Computed values

transition-state theory on optB88-vdW//r2SCAN+rVV10 gives the reaction AlMe2(OiPr) → AlC4H10O* + CH3* (AlMe2(OiPr) = isopropoxodimethylaluminium) at a full inhibitor layer of (dimethylamino)trimethylsilane (bound by SiMe3(NMe2) → SiC5H14N* + ½ H2; 2.0 per nm²) on clean W(110) (supercell area 1.48 nm², p_gas = 10 Pa) (remark: not checked against measurements; from a constrained structure, not a true saddle; the top may be a constrained point on the way into the layer; with estimated vibrations) a lg(k/s⁻¹) for the reaction starting from the adsorbed state, 250 °C of 1.2.
transition-state theory on rev-vdW-DF2//r2SCAN+rVV10 gives the reaction C-H* + RuO4 → C-(RuO4·H)* at a full inhibitor layer of 1,3-dimethylimidazol-2-ylidene (bound by IMe + H* → C5H9N2*; 0.7 per nm²) on methylated amorphous SiO2 (a model of SiOCH), with 2.8 Si-CH3 and 1.4 OH per nm² (1.45 nm² cell, gas at 10 Pa) (remark: not checked against measurements; an unconfirmed saddle; one patch of a glass that a learned potential made; the slab may have a lower form; with estimated vibrations) a lg(k/s⁻¹) for the reaction starting from the adsorbed state, 250 °C of 1.9.
transition-state theory on optB88-vdW//r2SCAN+rVV10 predicts that the reaction [C2H3O2]* + HfCp(OMe)3 → OMe* + [C2H3O2]Hf(C5H5)(OMe)2 (HfCp(OMe)3 = (cyclopentadienyl)trimethoxohafnium) at a full inhibitor layer of acetic acid (bound by AcOH + NH2* → C2H3O2* + NH3; 4.3 per nm²) on amorphous Si3N4 with 4.3 NH2 and 4.3 NH per nm² (1.16 nm² cell, gas at 10 Pa) (remark: not checked against measurements; a higher saddle may lie on the way; from a constrained structure, not a true saddle; its edge-sharing tetrahedra may be unusually reactive; one patch of a glass that a learned potential made; the slab has a lower form; with estimated vibrations) has a lg(k/s⁻¹) for the reaction starting from the adsorbed state, 250 °C of -0.9.
transition-state theory on rev-vdW-DF2//r2SCAN+rVV10 gives the reaction CF3C2H4SH → C3H4F3S* + H* (by S-H scission, with the H going to the surface's N) on bare TiN(100) (1.16 nm² cell, gas at 10 Pa) (remark: this method missed its lab check on sticking probabilities; with estimated vibrations) a lg(k/s⁻¹) for the reaction starting from the adsorbed state, 250 °C of 12.4.
transition-state theory on HSE06-D3(BJ)//r2SCAN+rVV10 gives the reaction O-H* + MoCl5 → O-MoCl4* + HCl at a full inhibitor layer of ethanol (bound by EtOH + OH* → C2H5O* + H2O; 5.6 per nm²), less one molecule per cell, on Cu2O(100) surface bearing 5.6 bridging OH groups per nm², representing the native oxide of copper (supercell area 1.43 nm², p_gas = 10 Pa) (remark: not checked against measurements; an unconfirmed saddle; with estimated vibrations) a lg(k/s⁻¹) for the reaction starting from the adsorbed state, 400 °C of 5.5.
transition-state theory on rev-vdW-DF2//r2SCAN+rVV10 predicts that the reaction Ru(PhEt)(Et-chd) → Ru(PhEt)* + Et-chd* (Ru(PhEt)(Et-chd) = (1-ethyl-1,4-cyclohexadiene)(ethylbenzene)ruthenium) at a full inhibitor layer of ethanol (bound by EtOH → C2H5O* + ½ H2; 5.7 per nm²) on clean Ru(0001) (supercell area 1.57 nm², p_gas = 10 Pa) (remark: not checked against measurements; from a constrained structure, not a true saddle; the inhibitors move aside, over an unknown barrier; with estimated vibrations) has a lg(k/s⁻¹) for the reaction starting from the adsorbed state, 250 °C of -35.9.
transition-state theory on optB88-vdW//r2SCAN+rVV10 predicts that the reaction InMe3 → InMe2* + Me* (InMe3 = trimethylindium) on amorphous Al2O3 with 7.2 OH per nm² (1.11 nm² cell, gas at 10 Pa) (remark: r2SCAN+rVV10 missed its lab check on sticking probabilities; includes a surface proton's move; one patch of a glass that a learned potential made; the slab has a lower form; with estimated vibrations) has a lg(k/s⁻¹) for the reaction starting from the adsorbed state, 250 °C of 8.8.
transition-state theory on HSE06-D3(BJ)//r2SCAN+rVV10 gives the reaction O-[C4H12NSi]* + Hf(OtBu)4 → O-Hf(OtBu)3* + [C4H12NSi]OtBu (Hf(OtBu)4 = tetrakis(tert-butoxo)hafnium) at a full inhibitor layer of bis(dimethylamino)dimethylsilane (bound by SiMe2(NMe2)2 + H* → SiC4H12N* + C2H7N; 1.7 per nm²), less one molecule per cell, on amorphous HfO2 surface bearing 6.7 OH groups per nm² (supercell area 1.19 nm², p_gas = 10 Pa) (remark: not checked against measurements; crowded by its periodic images; from a constrained structure, not a true saddle; one patch of a glass that a learned potential made; with estimated vibrations) a lg(k/s⁻¹) for the reaction starting from the adsorbed state, 250 °C of -5.0.